At the GGA-PBEsol level, Sc2Ga3N5 (Imm2, no. 44) shows a formation energy of -1.0 eV/atom.

At the MS-B86bl level, BaCaAu2Zn2 (P-3m1, no. 164) shows a density of states within about 0.2 eV of the Fermi level of 0.574 states/eV per atom.

According to HSEsol, TiNi2Si2 (I4/mmm, no. 139) has a volume of 12 Å³/atom.

At the HSE level, GaB4N4Sb (Imm2, no. 44) shows a volume of 9 Å³/atom.